First-principles data

HfTi₄N₄ in C2/m; r²SCAN; density: 7.11 g/cm^3; E_compound − E_competing phases: 53 meV atom⁻¹; cohesive energy: 6.68 eV/atom; electronic density of states at the Fermi level N(E_F): 0.57 per eV per atom
Ba₃U₂N₆ in I4/mmm; r²SCAN; density: 7.75 g/cm^3; E_compound − E_competing phases: 39 meV atom⁻¹; cohesive energy: 5.39 eV/atom
Mn₇Fe in Fm-3m; r²SCAN; density: 6.79 g/cm^3; E_compound − E_competing phases: 59 meV atom⁻¹; cohesive energy: 3.35 eV/atom; electronic density of states at the Fermi level N(E_F): 0.68 per eV per atom
BiScS3 in Pnma; r²SCAN+rVV10; density: 5.01 g/cm^3; E_compound − E_competing phases: 8 meV atom⁻¹; cohesive energy: 4.52 eV/atom
Hf₁₂TiN₇ in R-3; r²SCAN; density: 12.83 g/cm^3; E_compound − E_competing phases: 114 meV atom⁻¹; cohesive energy: 7.04 eV/atom; electronic density of states at the Fermi level N(E_F): 0.56 per eV per atom
LaAu₇Zn₅ in Imm2; r²SCAN; density: 13.48 g/cm^3; E_compound − E_competing phases: 20 meV atom⁻¹; cohesive energy: 3.11 eV/atom; electronic density of states at the Fermi level N(E_F): 0.34 per eV per atom
TlBiO₂ in C2/c; rev-vdW-DF2; density: 8.61 g/cm^3; E_compound − E_competing phases: 34 meV atom⁻¹
HgCdO₂ in C2/m; r²SCAN+rVV10; density: 9.53 g/cm^3; E_compound − E_competing phases: -13 meV atom⁻¹; cohesive energy: 2.84 eV/atom
Rb₃NaW₂O₈ in P-3m1; r²SCAN+rVV10; density: 5.14 g/cm^3; E_compound − E_competing phases: 0 meV atom⁻¹; cohesive energy: 5.46 eV/atom
Tl₃Cu₂Br₆ in I4/mmm; r²SCAN; density: 6.10 g/cm^3; E_compound − E_competing phases: 22 meV atom⁻¹; cohesive energy: 2.71 eV/atom; electronic density of states at the Fermi level N(E_F): 0.16 per eV per atom
TaP in I41md; r²SCAN; density: 11.19 g/cm^3; E_compound − E_competing phases: -189 meV atom⁻¹; cohesive energy: 6.67 eV/atom; electronic density of states at the Fermi level N(E_F): 0.04 per eV per atom [measured: density 10.9 g/cm³ (NbAs type)]
Sr₅Ta₄O₁₅ in P-3c1; r²SCAN; density: 7.26 g/cm^3; E_compound − E_competing phases: 13 meV atom⁻¹; cohesive energy: 6.79 eV/atom
Sr₂AlO₃Br in P2₁/c; r²SCAN; density: 4.02 g/cm^3; E_compound − E_competing phases: 46 meV atom⁻¹; cohesive energy: 5.45 eV/atom
LiSc₂GaO in P4/mmm; r²SCAN; density: 4.08 g/cm^3; E_compound − E_competing phases: -32 meV atom⁻¹; cohesive energy: 4.71 eV/atom; electronic density of states at the Fermi level N(E_F): 0.18 per eV per atom
Tl₂Mg₂S₅ in P-3m1; r²SCAN+rVV10; density: 4.98 g/cm^3; E_compound − E_competing phases: 66 meV atom⁻¹; cohesive energy: 3.47 eV/atom
Ge4SbTe5 in Immm; r²SCAN+rVV10; density: 6.46 g/cm^3; E_compound − E_competing phases: 96 meV atom⁻¹; cohesive energy: 3.14 eV/atom; electronic density of states at the Fermi level N(E_F): 0.41 per eV per atom
orthorhombic ruthenium diboride; r²SCAN; density: 7.57 g/cm^3; E_compound − E_competing phases: -14 meV atom⁻¹; cohesive energy: 6.52 eV/atom; electronic density of states at the Fermi level N(E_F): 0.18 per eV per atom [measured: density 7.567 g/cm³ (X-ray)]
AgZn₂AlTe₄ in I-42m; r²SCAN; density: 5.44 g/cm^3; E_compound − E_competing phases: 5 meV atom⁻¹; cohesive energy: 2.81 eV/atom
KHf₂N₃ in Cmcm; r²SCAN; density: 7.76 g/cm^3; E_compound − E_competing phases: 149 meV atom⁻¹; cohesive energy: 6.12 eV/atom
Hf₃ZrC₄ in Pm-3m; PBEsol; density: 11.34 g/cm^3; E_compound − E_competing phases: 3 meV atom⁻¹; electronic density of states at the Fermi level N(E_F): 0.14 per eV per atom
Ag₄CdGe₂S₇ in Cc; r²SCAN+rVV10; density: 4.88 g/cm^3; E_compound − E_competing phases: 6 meV atom⁻¹; cohesive energy: 3.48 eV/atom
ZnAu₂SnTe₃S in Cc; r²SCAN+rVV10; density: 7.17 g/cm^3; E_compound − E_competing phases: 166 meV atom⁻¹; cohesive energy: 3.11 eV/atom
Sc4Hf12ON15 in Im-3m, no spin; r²SCAN; density: 11.48 g/cm^3; cohesive energy: 7.26 eV/atom; electronic density of states at the Fermi level N(E_F): 0.261 per eV per atom
Be₂Ge₂SbP₃ in C2; r²SCAN; density: 4.08 g/cm^3; E_compound − E_competing phases: 57 meV atom⁻¹; cohesive energy: 3.72 eV/atom